Calculated properties

compound, symmetry, case, theory, remark, ionization energy [eV], measured
wurtzite gallium phosphide, "P63mc, no. 186", "(10-10) slab, 13.4 Å thick layer", r2SCAN, -, 5.50, GaP (F-43m): ionisation energy 6.05 eV
Pb2SeSO6, -, sheet, PBE, doubtful, 5.78, -
CsKS, "F-43m, no. 216", "(110) slab, 10.9 Å thick layer", r2SCAN, -, 3.24, -
rocksalt barium selenide, -, "(001) slab, 9.8 Å thick layer", PBEsol+SOC, -, 4.10, "BaSe (cubic, Fm-3m): ionisation energy 4.7 eV (298 K, photoelectric threshold)"
Mg4IBr7, -, two-dimensional (2D) nanosheet, PBEsol, -, 6.86, -
double perovskite BYNO, -, "(110) slab, 8.9 Å thick layer", WC, -, 5.09, -
W2MoS6, "Cm, no. 8", "two-dimensional (2D) nanosheet, 1L nanosheet", AM05, -, 5.83, -
CdPO3, -, two-dimensional (2D) nanosheet, PBE, -, 7.61, -
CdSe (cadmium selenide), "Fm-3m, no. 225", "(110) slab, 4.0 Å thick layer", PBEsol, -, 5.16, "CdSe (wurtzite, P63mc): ionisation energy 6.62 eV ((110) face, photothreshold)"
Na2S, Pnma, "(010) surface, 10.8 Å film", r2SCAN, -, 4.29, -
WSSe, -, two-dimensional (2D) nanosheet, PBEsol, doubtful, 5.63, -
monoclinic InGaO3, -, "(001) slab, 11.8 Å thick layer", r2SCAN, -, 6.76, -
beta-silicon nitride, "P63/m, no. 176", "(0001) slab, 5.9 Å thick layer", HSE06, -, 7.00, -
1T-PtSSe, -, "two-dimensional (2D) nanosheet, 2-layer stack", PBE, doubtful, 5.68, -
BiSbSe3, "R3m, no. 160", "two-dimensional (2D) nanosheet, 1L nanosheet", PBE+D3, doubtful, 5.61, -
SnO2, -, "(001) film, about 8 Å thick", SCAN, -, 7.61, -
SiGe2N4, "P21/m, no. 11", "(010) slab, 6.0 Å thick layer", WC, -, 6.10, -
Al5GaN6, "P31m, no. 157", "(10-10) slab, 14.1 Å thick layer", PBEsol+D3, -, 5.92, -
SnGeSe2, "R3m, no. 160", "(11-20) slab, 8.2 Å thick layer", PBE, -, 4.81, -
wurtzite indium nitride, -, "(10-10) slab, 12.4 Å thick layer", rSCAN, -, 5.32, -
Ge2TeS, -, two-dimensional (2D) nanosheet, PBE, -, 4.47, -
GaAl4P3Sb2, R3m, "(11-20) surface, 6.1 Å film", PBEsol, -, 5.10, -
KSbO3 (potassium metaantimonate), "R-3, no. 148", "(11-20) slab, 11.0 Å thick layer", PBE, -, 6.26, -
cubic sodium bismuthide, -, "(110) slab, 13.4 Å thick layer", HSE06, -, 3.58, -